Calculated properties

DyRbTe₂ [#166]; r2SCAN+rVV10 (remark: 4f moments left out); net magnetic moment μ 0.00 μB per atom
NbGe2 [Fddd]; r2SCAN; net magnetic moment μ 0.00 μB per atom
W₂Sr₃O₉ [#15]; r2SCAN; net magnetic moment μ 0.00 μB per atom
La3Ga2O2Br [I-4m2]; r2SCAN+rVV10 (remark: the magnetic order is undecided); net magnetic moment μ 0.04 μB per atom
ZnHfGe [#139]; r2SCAN; net magnetic moment μ 0.00 μB per atom
Ni₁₆Mg₁₅CuO₃₂ [#139]; HSE06 (remark: the magnetic order is undecided); net magnetic moment μ 0.02 μB per atom
copper(I) oxide [#227]; r2SCAN; net magnetic moment μ 0.00 μB per atom
Rb4Mo14N21 [P-6]; PBEsol; net magnetic moment μ 0.00 μB per atom
Li₃Cu(SO₄)₂·2H₂O [#1]; r2SCAN; net magnetic moment μ 0.00 μB per atom
strontium sulfate [#88]; HSE06; net magnetic moment μ 0.00 μB per atom
Hf11N12 [R-3m]; r2SCAN+rVV10; net magnetic moment μ 0.00 μB per atom
Zr₂LiN₃ [#151]; r2SCAN; net magnetic moment μ 0.00 μB per atom
Ca9Sc2O12 [C2/m]; HSE06; net magnetic moment μ 0.00 μB per atom
Sr₁₀As₂Se₇ [#14]; r2SCAN; net magnetic moment μ 0.00 μB per atom
CaCu2Te2 [P-3m1]; r2SCAN+rVV10; net magnetic moment μ 0.00 μB per atom
HfCaRb₂O₄ [#13]; r2SCAN; net magnetic moment μ 0.00 μB per atom
Zn₆PtRu [#225]; r2SCAN; net magnetic moment μ 0.00 μB per atom
Li4BaZn [P-6m2]; r2SCAN; net magnetic moment μ 0.00 μB per atom
Pt₃NiBa₄Si₄ [#146]; r2SCAN; net magnetic moment μ 0.00 μB per atom
V₃Ti₂Sr₆O₁₆ [#139]; SCAN (remark: the magnetic order is undecided); net magnetic moment μ 0.11 μB per atom
Sn₂Ti₂F₁₅ [#1]; r2SCAN+U+rVV10; net magnetic moment μ 0.00 μB per atom
Tm2GaSiSe4 [P-3m1]; r2SCAN (remark: 4f moments left out); net magnetic moment μ 0.00 μB per atom
RuSmGe [#129]; r2SCAN (remark: 4f moments left out); net magnetic moment μ 0.00 μB per atom
GaFe [#123]; OFR2; net magnetic moment μ 0.00 μB per atom